1. VAg3Au12 (space group P4/mmm): r2SCAN magnetic moment per atom 0.00 μB/atom
2. HfZr2Co (space group Cmcm): r2SCAN magnetic moment per atom 0.00 μB/atom
3. TaNb2Mn8Al (space group P3m1): r2SCAN magnetic moment per atom 0.00 μB/atom
4. HfFe4As2 (space group P4_2/mnm): r2SCAN magnetic moment per atom 1.38 μB/atom
5. V2Ru5Si (space group Pbam): r2SCAN magnetic moment per atom 0.00 μB/atom
6. Ti5Fe6Al (space group Immm): r2SCAN magnetic moment per atom 0.00 μB/atom
7. PdCrBr6 (space group C2/m): r2SCAN+U+rVV10 magnetic moment per atom 0.00 μB/atom
8. TlReF6 (space group C2/m): r2SCAN magnetic moment per atom 0.25 μB/atom
9. K4Mn3SnCl12 (space group Im-3m): r2SCAN+U+rVV10 magnetic moment per atom 0.00 μB/atom
10. Tl6MnBr8 (space group Fm-3m): r2SCAN+U+rVV10 magnetic moment per atom 0.00 μB/atom
11. AgPbPuCl6 (space group P4_2nm): r2SCAN+rVV10 magnetic moment per atom 0.56 μB/atom
12. K5PuO6 (space group C2/m): r2SCAN magnetic moment per atom 0.08 μB/atom